{"compound": "hcp Ru Σ7 (0001) twist grain boundary containing Ni", "system": "one solute atom per 1.33 nm²", "method": "PBEsol", "remark": "only its sign in r2SCAN was checked against measurements", "ΔW_sep per solute atom (Rice-Wang), solute at the most stable site of either fracture surface, negative for embrittlement [eV]": -0.03}
{"compound": "interstitial oxygen at the Σ = 11 (113)[1-10] symmetrical tilt grain boundary in fluorite-type NiSi2", "system": "one solute atom per 0.72 nm²", "method": "r2SCAN", "remark": "not checked against measurements; it's nearly two separate defects in one place; the fracture surfaces are metastable; the cut leaves faces that lie above the crystal's plain ones", "Rice-Wang ΔW_sep per solute, no solute migration to a better surface site after cleavage (< 0 embrittling) [eV]": 1.26, "change in work of separation per unit area (solute left in its as-cleaved position) [J/m2]": 0.28, "energy to move an interstitial solute from bulk NiSi2 to the free surface, solute as found on cleavage (negative if bound) [eV]": -0.68}
{"compound": "Hf at a Σ = 7 (321)[-111] symmetric tilt boundary in BCC Mo", "system": "one solute atom per 0.93 nm²", "method": "RPBE", "remark": "only its sign in r2SCAN was checked against measurements", "Rice-Wang ΔW_sep per solute, no solute migration to a better surface site after cleavage (< 0 embrittling) [eV]": 0.15}